Computed values

## TiTaW2Co12 [Amm2], neutral W-site vacancy (site 1 of 2), 32-atom cell
DFT (PBEsol) results
electronic density of states near the Fermi level (within about 0.4 eV): 1.279 states/eV per atom
DOS spin polarization near E_F: -13.64 %
net spin magnetisation per cell: 5.205 μ_B
max. atomic spin moment m_s: 0.536 μ_B

## InGaSe2 [P3m1], 2D slab, 2 layers
r2SCAN+D3(BJ) results
mean NN distance: 2.555 Å
z_max − z_min of the atomic positions: 13.34 Å
average layer-to-layer distance: 8.157 Å

## Ba2LaTaO6 [R-3], Pb substitutional on Ta, 1 in 4
r2SCAN0 results
calculated widest DOS gap near the Fermi level E_F: 3.635 eV
calculated HOMO-LUMO energy gap ΔE_HL: 0.000 eV
net spin magnetisation per cell: 1 μ_B
max. atomic spin moment m_s: 0.174 μ_B

## MoCoP [Pnma], neutral Mo vacancy, 24-atom cell, from the pure elements
r2SCAN+rVV10 results
defect formation enthalpy ΔH_f: 1.02 eV